Computed values

We ran rev-vdW-DF2 on the decomposition of surface-bound N2O to surface-bound NO and N on Ir(111) with 9.7 coadsorbed O atoms per nm² (cell cross-section 1.03 nm^2) (remark: the layer rearranges into a higher form than its reference, and a lower one may exist; the search may have missed a lower arrangement of the layer) and found that its d(N–N) at the saddle point for the bond being cleaved is 1.83 Å, its ν_imag of the transition state (magnitude, slab frozen) is 24 1/cm, its q_Bader(ads) at the TS is -0.46 e and its zero-point vibrational energy correction to the forward reaction barrier is -0.05 eV.

We ran ωB97M-V/C-PCM//B3LYP-D4 on the aqueous wet-etch step in which NH3 breaks the Si-Br bond of Si(SiH3)3-Br (a cluster model for silicon previously etched with a halogen) (with 3 extra explicit water molecules and 1 M etchant, via an associative route) (remark: this method missed its lab check; no saddle was found, so a constrained structure stands in for it) and found that its Gibbs energy at 25 °C of the second transition state, where the silicon–bromine bond breaks, referenced to infinitely separated reactants is 13.4 kJ mol⁻¹.